Computed values

Within r²SCAN, Mo2Fe (I4/mcm) is found to have a wavelength (dip in reflectance) of 480 nm and a reflectance (dip in reflectance) of 58 %. Within r2SCAN+rVV10, Ba3Au2Sb2 (C2/m, #12) is found to have a wavelength (dip in reflectance) of 690 nm and a reflectance (dip in reflectance) of 30 %. Within r²SCAN, SnMo6S8 (R-3) is found to have a wavelength (dip in reflectance) of 690 nm and a reflectance (dip in reflectance) of 41 %. Within r²SCAN, V4MnRu3 (P4/mmm) is found to have a wavelength (dip in reflectance) of 510 nm and a reflectance (dip in reflectance) of 56 %. Within r²SCAN, ScRhCuAl (F-43m) is found to have a wavelength (dip in reflectance) of 530 nm and a reflectance (dip in reflectance) of 30 %. Sc3CuGa3Ge2 (P-62m) was studied in r²SCAN, where its wavelength (dip in reflectance) equals 520 nm and its reflectance (dip in reflectance) equals 51 %. Ca4AuBi (P2_1/m, #11) was studied in r²SCAN, where its wavelength (dip in reflectance) equals 540 nm and its reflectance (dip in reflectance) equals 39 %. Sc3Ru3GeSi2 (P-62m, #189) was studied in r²SCAN, where its wavelength (dip in reflectance) equals 550 nm and its reflectance (dip in reflectance) equals 46 %. BaCrS2 (P4/nmm, #129) was studied in r²SCAN, where its wavelength (dip in reflectance) equals 720 nm and its reflectance (dip in reflectance) equals 14 %. Within r²SCAN, Ca8Rh2Sn (C2/m) is found to have a wavelength (dip in reflectance) of 460 nm and a reflectance (dip in reflectance) of 42 %. Within r²SCAN, Y2Pd2Pt4B (I4/mmm, #139) is found to have a wavelength (dip in reflectance) of 700 nm and a reflectance (dip in reflectance) of 50 %. Within r²SCAN, MgNb4Ru5 (P4/mmm, #123) is found to have a wavelength (dip in reflectance) of 740 nm and a reflectance (dip in reflectance) of 52 %.